{"compound": "amorphous Ga-Zn-O with Ga:Zn = 1:5", "system": "Zn atom (bonded to 4 O at 1.91 to 2.40 Å), defect-free, quenched sample 5", "method": "LAK on r2SCAN geometries", "remark": "such values missed their lab check; a learned potential made the glass", "⁶⁷Zn quadrupolar coupling constant C_Q [MHz]": 44.9}
{"compound": "non-crystalline In–Ga–Zn oxide with [In]:[Ga]:[Zn] = 2:1:3", "system": "Zn atom (bonded to 4 O; 3.01 Å from the defect) at two interstitial H from a split H2 (charge 0; as one H on metal and a hydroxyl; the metals nearest to either H are Zn at 1.7 Å, Zn at 1.8 Å, Zn at 2.2 Å, In at 2.6 Å and In at 2.8 Å)", "method": "r²SCAN", "remark": "such values missed their lab check; a learned potential made the glass; the sign means little, as η is near 1", "⁶⁷Zn quadrupolar coupling constant C_Q [MHz]": -17.8, "quadrupolar asymmetry": 0.95}
{"compound": "amorphous In-Zn-O with In:Zn = 2:1", "system": "Zn atom (bonded to 4 O; 3.86 Å from the defect) at an O vacancy (charge 0; the missing O was bonded to 3 In; nearest metals In at 1.3 Å, In at 1.7 Å, In at 3.4 Å, Zn at 3.5 Å and In at 3.5 Å)", "method": "HSE06 on r2SCAN geometries", "remark": "such values missed their lab check; a learned potential made the glass; the structure isn't a minimum in HSE06; it may ionize in a larger cell; includes a lasting rearrangement of the glass", "⁶⁷Zn quadrupolar coupling constant C_Q [MHz]": 17.4}
{"compound": "non-crystalline In–Ga–Zn oxide with [In]:[Ga]:[Zn] = 1:3:6", "system": "Zn atom (neighbours O at 2.01, 2.02 and 2.06 Å; H at 1.69 Å; nearest metal Zn at 2.88 Å; 1.69 Å from the defect) at an O vacancy holding one H (charge +1; as H on metal; the missing O was bonded to 1 Ga and 3 Zn; nearest metals Zn at 1.8 Å, Zn at 1.8 Å, Zn at 2.7 Å, Zn at 2.9 Å and Ga at 2.9 Å)", "method": "r²SCAN", "remark": "such values missed their lab check; a learned potential made the glass; includes a lasting rearrangement of the glass", "⁶⁷Zn quadrupolar coupling constant C_Q [MHz]": 23.1, "quadrupolar asymmetry": 0.35}
{"compound": "amorphous Ga-Zn-O with Ga:Zn = 5:1", "system": "Zn atom (bonded to 4 O; 3.91 Å from the defect) at interstitial H (charge -1; as a hydroxyl; nearest metals Ga at 2.4 Å, Ga at 2.5 Å, Ga at 2.6 Å, Ga at 2.6 Å and Ga at 2.9 Å)", "method": "HSE06 on r2SCAN geometries", "remark": "such values missed their lab check; a learned potential made the glass; metals trap two of the electrons; includes a lasting rearrangement of the glass", "⁶⁷Zn quadrupolar coupling constant C_Q [MHz]": 21.5}
{"compound": "amorphous In-Zn-O with In:Zn = 1:2", "system": "Zn atom (bonded to 4 O at 1.98 to 2.04 Å) (the higher in coupling of 2 such), defect-free, quenched sample 7", "method": "LAK on r2SCAN geometries", "remark": "such values missed their lab check; a learned potential made the glass", "⁶⁷Zn quadrupolar coupling constant C_Q [MHz]": -9.6}
{"compound": "amorphous In-Zn-O with In:Zn = 1:5", "system": "Zn atom (bonded to 4 O; 2.88 Å from the defect) at interstitial H (charge -1; as a hydroxyl; nearest metals Zn at 2.4 Å, Zn at 2.5 Å, Zn at 2.7 Å, Zn at 2.8 Å and In at 2.8 Å)", "method": "HSE06 on r2SCAN geometries", "remark": "such values missed their lab check; a learned potential made the glass; it may ionize in a larger cell; metals trap two of the electrons, and in HSE06 such forms are almost never as stable as charge +1; includes a lasting rearrangement of the glass", "⁶⁷Zn quadrupolar coupling constant C_Q [MHz]": 18.3}
{"compound": "non-crystalline In–Ga–Zn oxide with [In]:[Ga]:[Zn] = 1:1:4", "system": "Zn atom (bonded to 5 O at 1.95 to 2.32 Å), defect-free, quenched sample 5", "method": "r2SCAN with semicore states", "remark": "such values missed their lab check; a learned potential made the glass", "⁶⁷Zn quadrupolar coupling constant C_Q [MHz]": -21.8}
{"compound": "amorphous Ga-Zn-O with Ga:Zn = 1:2", "system": "Zn atom (bonded to 4 O at 1.86 to 2.05 Å), defect-free, quenched sample 5", "method": "LAK on r2SCAN geometries", "remark": "such values missed their lab check; a learned potential made the glass; the sign means little, as η is near 1", "⁶⁷Zn quadrupolar coupling constant C_Q [MHz]": 21.5}
{"compound": "amorphous In-Zn-O with In:Zn = 1:3", "system": "Zn atom (bonded to 4 O; 3.55 Å from the defect) at an O vacancy (charge 0; the missing O was bonded to 4 Zn; nearest metals Zn at 1.6 Å, Zn at 1.8 Å, Zn at 1.9 Å, Zn at 2.1 Å and Zn at 3.5 Å)", "method": "LAK on r2SCAN geometries", "remark": "such values missed their lab check; a learned potential made the glass", "⁶⁷Zn quadrupolar coupling constant C_Q [MHz]": -16.2}
{"compound": "amorphous In-Ga-Zn oxide (In:Ga:Zn = 5:1:6)", "system": "Zn atom (bonded to 5 O; 2.80 Å from the defect) at an O vacancy holding one H (charge +1; as H on metal; the missing O was bonded to 1 In and 2 Zn; nearest metals Zn at 1.9 Å, Zn at 2.0 Å, In at 2.3 Å, Zn at 2.8 Å and Zn at 3.1 Å)", "method": "LAK on r2SCAN geometries", "remark": "such values missed their lab check; a learned potential made the glass; includes a lasting rearrangement of the glass; the sign means little, as η is near 1", "⁶⁷Zn quadrupolar coupling constant C_Q [MHz]": 23.3}
{"compound": "amorphous In-Zn-O with In:Zn = 1:1", "system": "Zn atom (bonded to 4 O at 1.91 to 2.03 Å), defect-free, quenched sample 5", "method": "r2SCAN with semicore states", "remark": "such values missed their lab check; a learned potential made the glass", "⁶⁷Zn quadrupolar coupling constant C_Q [MHz]": 15.7}